compound, space group, system, method, remark, result, experiment
Ge₅S₂Se₆Te₂, "P3m1, No. 156", -, rVV10, -, average DOS within approximately ±0.4 eV of the Fermi level 0.472 states/eV per atom, -
Cs₂Li₂HfSe₄, "C222, No. 21", -, PET-MAD-S 1.6 (machine-learned potential), -, Voigt–Reuss–Hill shear modulus 10.64 GPa; Young's modulus (Voigt–Reuss–Hill average) 26.60 GPa; νH 0.250; isotropic aggregate VP 2.664 km/s; transverse sound velocity vt of the polycrystalline aggregate 1.538 km/s; elastic-constant Debye temperature TD 160.5 K, -
MgCdHg2Se4, I-42m, -0.8% uniaxial strain along [100], PBEsol+D3(BJ), doubtful: the gap is so narrow that the bands may be crossed or inverted, calculated band gap 0.13 eV, -
MgLuAlO₄, "Imma, No. 74", under uniaxial strain of -1% in the [010] direction, PET-MAD-S 1.6 (machine-learned potential), -, cell volume per atom 11.4 A^3/atom, -
NiAgAl, "Cmcm, No. 63", at the lattice parameters of NiCuAl, r2SCAN meta-GGA, without LO-TO splitting, highest-frequency Γ mode without LO–TO splitting 435 cm^-1, -
MgTe (magnesium telluride), "P4₂/mnm, No. 136", at p = 2 GPa, evGW@r2SCAN, -, calculated band gap 4.39 eV, MgTe (phase not stated) at ambient pressure: band gap = 3.49 eV
Ga3AlP2Sb2, Pmm2, -, r2SCAN meta-GGA, -, harmonic mean of the directional hole effective masses 0.163 m_0, -
K₂RbScI₆, "R3, No. 146", at the lattice parameters of K₂RbYI₆, SevenNet-l3i5 (machine-learned potential), without LO-TO splitting, highest-frequency Γ mode without LO–TO splitting 178 cm^-1, -